Simulation summary

According to rev-vdW-DF2, 2L HfSe2 with antiparallel AbC-AcB stacking order (under a vertical pressure of 1 GPa, sites lettered from the bottom, anions in capitals) (remark: not checked against measurements; sensitive to the choice of valence shells) has an interlayer spacing between the facing atomic planes of 2.978 Å.